First-principles data

According to hybrid DFT (HSE06), an Au_Ge center in argutite (germanium dioxide) (overall spin moment 1 μB when the defect charge is 0, 2 μB when it is -1) has a mass-weighted displacement ΔQ between the charge states (0/-1) of 1.26 amu^½ Å and a largest displacement of an atom between the charge states (0/-1) of 0.11 Å.
At the r²SCAN+rVV10 level, Hf adatom on free-standing 1H-WSe2 monolayer with a WSe_6 vacancy, one W removed with all six nearest Se (remark: not checked against measurements; may not be converged; the empty opening is metastable; leaving the opening costs more) shows a barrier to pass through the sheet from where it lands of 0.10 eV.